[r²SCAN] Ga2In2P3As (R3m, No. 160): ΔHf = -0.39 eV per atom
[GGA-PBE] CoNi3Si8 (C2/m), +1.5% biaxial strain in the (010) plane: unit-cell edge length a = 12.88 Å, length of lattice vector b = 3.788 Å, c-axis lattice parameter = 6.708 Å, mass per unit volume = 4.742 g/cm³, mean nearest-neighbor separation = 2.339 Å, shortest Si–X distance (X in the first shell) = 2.328 Å
[GGA-PBEsol] InCuTb (P-62m, No. 189), -2.25% biaxial strain in the (0001) plane: lattice strain Δd/d0 of the (0001) planes = 3.339 %
[GGA-PBEsol] GeSi7 (R3, No. 146), -3% biaxial strain in the (0001) plane: lattice strain Δd/d0 of the (0001) planes = 1.782 %
[r²SCAN] WCo3Li4O8 (R-3m, No. 166): largest atomic spin magnetic moment = 2.650 μ_B
[PET-OMat-S (machine-learned potential)] Zr5C2N3 (R-3m, No. 166): c44 = 155.3 GPa, isotropic Poisson ratio (VRH) = 0.240, longitudinal wave speed cL in a polycrystal = 7.806 km/s, S-wave velocity of the polycrystalline material = 4.565 km/s, Debye temperature from elastic constants = 649.0 K
[SCAN] beta-silver(I) telluride, +0.8% biaxial strain in the (010) plane (remark: doubtful): near-Fermi-level density of states (DOS, window half-width ≈ 0.4 eV) = 0.060 states/eV per atom
[PET-OMAD-S (machine-learned potential)] Pt3PdGeSi3 (Pm) (remark: without LO-TO splitting): highest phonon wavenumber at q = 0 (without LO–TO splitting) = 386 cm-1
[PBE+D3(BJ)] GaInAsSb (R3m, No. 160), +1.5% uniaxial strain along [11-20], other dimensions held: computed E_gap = 0.00 eV
[SevenNet-l3i5 (machine-learned potential)] In2NiPd (P21/m, No. 11) (remark: without LO-TO splitting): highest phonon wavenumber at q = 0 (without LO–TO splitting) = 189 cm-1
[GGA-PBEsol] thorium dodecaboride (Fm-3m, No. 225) (remark: without LO-TO splitting): highest phonon wavenumber at q = 0 (without LO–TO splitting) = 970 cm-1
[GGA-PBE] Ru2TaTi (P4/mmm, No. 123), -0.5% uniaxial strain along [001]: near-Fermi-level density of states (DOS, window half-width ≈ 0.2 eV) = 0.825 states/eV per atom, average vF = 2.926 10⁵ m/s, strain energy Es = 0.088 meV/atom, uniaxial normal stress (compression negative) = -0.577 GPa
[GGA-PBE] Sc2GaN3 (P-3m1): average volume per atom = 10.9 Å³ per atom
[GGA-PBE] NiCoSi4 (R-3m, No. 166): ΔHf = -0.38 eV per atom
[GGA-PBEsol] Bi4SeS5 (P21/m, No. 11): lowest optical phonon frequency at Γ (imaginary shown as negative) = 16.93 cm-1
[PBE+D3(BJ)] MoWSSe3 (Cm, No. 8), -1.6% biaxial strain in the (100) plane: computed smallest valence-to-conduction band gap at the same k-point = 1.070 eV